DFT results

We ran DFT-HSE06 on the neutral gallium vacancy (site 2 of 2) in monoclinic InGa4AlSb6 in Cm, monoclinic (36-atom cell) and found that its calculated largest gap near E_F is 0.536 eV and its calculated ε(lowest unoccupied) − ε(highest occupied) is 0.000 eV.

When the neutral selenium vacancy in monoclinic Sn2SSe2Te in C2/m, monoclinic (24-atom cell) is calculated with DFT (LDA), the calculated ε(lowest unoccupied) − ε(highest occupied) is 0.000 eV.

When tetragonal BaMnCoP2 in I-4m2, tetragonal is calculated with PBEsol+DMFT, the calculated electronic band gap is 0.00 eV.

When tetragonal Rh4Ni in I4/m, tetragonal is calculated with r2SCAN-L (remark: doubtful: it includes the strain energy of another functional's geometry), the ΔH_f is 0.03 eV per atom.

When the (110) surface of MnRhTe in F-43m (6.4 Å film) is calculated with DFT-HSE06, the density of states within about 0.2 eV of the Fermi energy is 0.293 states/eV per atom, the spin polarization near the Fermi level is 78.25 % and the largest atomic spin magnetic moment is 4.336 Bohr magnetons.

We ran DFT-PBEsol on orthorhombic PbCdSn2TeSe3 in Pmmm, orthorhombic and found that its volumetric mass density is 7.096 g/cm3, its mean nearest-neighbor separation is 2.943 Å, its cell parameter a is 4.252 Å, its b-axis lattice constant is 5.984 Å, its unit cell dimension c is 8.475 Å and its Se–neighbour distance averaged over the 6 closest atoms is 2.988 Å.

When tetragonal Sr8Ag in I4/mmm, tetragonal is calculated with DFT-PBEsol, the V/N is 45.7 Å3/atom.

When the (101) facet of tetragonal Hg2SiS4 in I-42m, tetragonal (15.1 Å film) is calculated with DFT-PBEsol, the E_surf is 0.17 J/m^2.

When a nickel substitutional on silver in tetragonal CaAgZnSi2 in I-4m2, tetragonal (1 in 5) is calculated with DFT (LDA), the density of states within about 0.4 eV of the Fermi energy is 0.234 states/eV per atom.

When cubic Ir7Zn in Fm-3m, cubic is calculated with DFT (LDA) (remark: doubtful), the density of states within about 0.4 eV of the Fermi energy is 0.826 states/eV per atom.

When a selenium substitutional on arsenic in tetragonal B3As2Sb in I-4m2, tetragonal (1 in 10) is calculated with DFT-r2SCAN, the calculated largest gap near E_F is 0.890 eV and the calculated ε(lowest unoccupied) − ε(highest occupied) is 0.000 eV.

We ran DFT-PBEsol on a tin substitutional on titanium in L12 TiPd3 (1 in 8) (remark: doubtful: the average over energy may be far from the value at the Fermi level itself, and can even change the other way) and found that its density of states within about 0.4 eV of the Fermi energy is 0.599 states/eV per atom.

When BaMn2PAs in I4mm is calculated with DFT-PBEsol, the V/N is 18.5 Å3/atom.

When the (101) facet of tetragonal TiZn in P4/mmm, tetragonal (4.5 Å film) is calculated with PBEsol+DMFT, the calculated electronic band gap is 0.00 eV.

We ran DFT-PBEsol on trigonal HfNbCSn in P-3m1, trigonal and found that its ΔH_f is -0.70 eV per atom.

When TiTa5Pt2 in P-4m2 is calculated with DFT (LDA), the density of states within about 0.4 eV of the Fermi energy is 0.797 states/eV per atom.